r²SCAN predicts that C9H7FO4 in P-1 has a r²SCAN energy gap without spin-orbit interaction of 3.34 eV.